corundum (Al2O3), Cu_i, charge +3, spin 1, about S6 symmetry, nucleus: Al with 6 O at 1.81 to 2.12 Å, 3.73 Å from the atom with the most spin, mean of 6 alike by PBEsol on HSE06 geometries (remark: the isotropic part lacks core polarization) => ²⁷Al isotropic hyperfine coupling constant 0.54 MHz, axial part b of the aluminum-27 hyperfine interaction (A∥ = A_iso + 2b) 0.58 MHz
wurtzite AlN (P63mc, no. 186), C_N, charge +2, spin 1/2, about Cs symmetry, nucleus: Al with 4 N at 1.86 to 2.01 Å, 3.02 Å from the atom with the most spin, mean of 2 alike by DD-PBE0 on HSE06 geometries (remark: this charge is never the stable one; the ground state is unsure; the isotropic part lacks core polarization) => ²⁷Al isotropic hyperfine coupling constant 23.8 MHz, axial part b of the aluminum-27 hyperfine interaction (A∥ = A_iso + 2b) 3.19 MHz